First-principles data

pyroxene-type BiGaO$_{3}$, (010) slab; band alignment (HSE06, as a correction to r²SCAN); barrier height for electron injection from GaAs (HSE06) 1.73 eV; E$_{v}$(GaAs) − E$_{v}$ at the HSE06 level 0.00 eV; HSE06 limiting barrier height from GaAs at the most stable surface 0.00 eV
orthorhombic LaScO3 in Pnma, (100) surface, atoms: as cut, against: GaAs; band alignment (HSE06, as a correction to r²SCAN); barrier height for electron injection from GaAs (HSE06) 1.62 eV; E$_{v}$(GaAs) − E$_{v}$ at the HSE06 level 2.90 eV; barrier height min(Φ$_{e}$, Φ$_{h}$) from GaAs at the HSE06 level 1.62 eV